Computed values

With r2SCAN+rVV10//rev-vdW-DF2, we obtain for scission of surface-bound CH3N(CH3)NH into surface-bound N(CH3)2 and NH on the Hf/N termination of HfN(100) (remark: the same calculation in rev-vdW-DF2 missed its lab check) an activation barrier from the adsorbed reactant of 0.76 eV.
Calculations on CoCp2 adsorbed on Si(111), with one Cl on each top Si atom (undissociated, 0.87 molecules/nm²) with HSE06-D3//r2SCAN+rVV10 (remark: not checked against measurements; the program warned about an electronic state; the gap nearly closes, so it's sensitive to the cell and method) yield an adsorption energy (negative if bound) of -0.54 eV.
With r2SCAN ΔSCF on r2SCAN+rVV10 geometries, we obtain for a surface Hf atom (bonded to 6 O, and to N of the adsorbate; 1.9 Å below the adsorbate-free surface's top heavy atom) beside the adsorbed product of the step O-H* + SiH(NMe2)3 → O-SiH(NMe2)2* + HNMe2 on hydroxylated (-111) facet of m-HfO2 bearing 2.3 terminal and 2.3 bridging OH groups plus 2.3 adsorbed H2O per nm² (at a coverage of 0.76/nm²) (remark: its lab check passed, but had no case like this; its calibration, in a metal, may not carry over; the product may have lower forms; less sure for a transition metal in a compound) a core-level Hf 4f7/2 binding energy (from the vacuum level of the adsorbate-free surface, calibrated to one measured line) of 21.03 eV.
With optB86b-vdW on r2SCAN geometries, we obtain for solute V atoms in tungsten silicide in I4/mmm (rich limits from the elemental reference phases or the onset of spontaneous vacancy formation, neglecting secondary compound phases) (remark: the same calculation in r2SCAN missed its lab check; may not be converged with the cell's size; this route is in doubt) an equilibrium activation energy of diffusion by W vacancies, from its most stable site (W-rich) of 9.44 eV and an equilibrium activation energy of diffusion by W vacancies, from its most stable site (Si-rich) of 8.52 eV.
Calculations on a Ge vacancy near the Al2O3/Ge(001) interface (in Ge, d = 4.7 Å from interface 1 (top Ge(001) face/Al2O3), site CN = 4 (Ge)) with TASK (remark: one site in one model; not converged with the cell's size; the same calculation in HSE06 missed its lab check) yield an effective correlation energy U (charge 0) of 0.49 eV, an effective correlation energy U (charge -1) of -0.15 eV and an effective correlation energy U (charge -2) of 0.62 eV.
With r2SCAN on r2SCAN+rVV10 geometries, we obtain for intact adsorbed O3 on bare, unpassivated (10-10) GaN (at a coverage of 1.01/nm²) (remark: at best metastable, as a reacted form is lower) a shift of the vacuum level by the adsorbate (relative to the adsorbate-free surface) of 0.81 eV.
Calculations on a Ga atom (bonded to 4 O; 3.82 Å from the defect) at interstitial H (charge -1; as a hydroxyl; nearest metals Zn at 2.4 Å, Ga at 2.5 Å, Ga at 2.6 Å, Zn at 2.7 Å and Ga at 3.0 Å) in Ga-Zn-O in the amorphous phase (Ga:Zn at. ratio 1:1) with LAK on r2SCAN geometries (remark: such values missed their lab check; a learned potential made the glass; metals trap two of the electrons; includes a lasting rearrangement of the glass) yield a quadrupole coupling C_Q of ⁷¹Ga of 13.9 MHz.
Calculations on an NbOI2-type monolayer of NbOClI (Cl above, I below) (in a form with no polar shift, on its own relaxed lattice) with r2SCAN (remark: not checked against measurements) yield an energy relative to the polar form of 19.96 meV per 8-atom cell.